We ran PET-OMAD-S (machine-learned potential) on MgCdSSe in P3m1, No. 156 (under biaxial strain of -1.2% in the (10-10) plane) and found that its ΔE vs. the undeformed cell is 1.506 meV atom⁻¹ and its mean biaxial stress (tension positive) is -0.793 GPa. We ran DFT (PBEsol) on Sc2AlGaO6 in R3, No. 146 (under biaxial strain of +2.4% in the (0001) plane) and found that its ΔE vs. the undeformed cell is 14.79 meV atom⁻¹ and its mean biaxial stress (tension positive) is 9.840 GPa. We ran rev-vdW-DF2 on WMo3Se2Te6 in P-6m2 (+1.12% shear strain between [11-20] and [1-100]) and found that its ΔE vs. the undeformed cell is 0.507 meV atom⁻¹ and its shearing stress is 0.606 GPa. We ran DFT (PBEsol) on a 2D form of In4Ga2Se5S (biaxially strained in plane by +1.5%) and found that its ΔE vs. the undeformed cell is 3.216 meV atom⁻¹ and its mean in-plane 2D stress (positive = tensile) is 1.090 N/m. When MgZn4O5 in R3m, No. 160 (-2.25% (0001) biaxial strain, out-of-plane dimension fixed) is calculated with DFT-LDA, the ΔE vs. the undeformed cell is 13.27 meV atom⁻¹ and the mean biaxial stress (tension positive) is -8.503 GPa. When wurtzite SiC ([0001]–[1-100] shear strain: +2.25%) is calculated with EDIP (force field), the ΔE vs. the undeformed cell is 2.326 meV atom⁻¹ and the shearing stress is 3.179 GPa. When Nb2AsP in Pc, No. 7 (-1.5% axial strain along [100] at fixed cross-section) is calculated with PET-OMAD-S (machine-learned potential), the ΔE vs. the undeformed cell is 4.526 meV atom⁻¹ and the σ_uniaxial (tensile > 0) is -5.931 GPa. We ran PET-OMat-S (machine-learned potential) on orthorhombic La2TiO5 (-3% [100] uniaxial strain) and found that its ΔE vs. the undeformed cell is 4.665 meV atom⁻¹ and its σ_uniaxial (tensile > 0) is -3.027 GPa.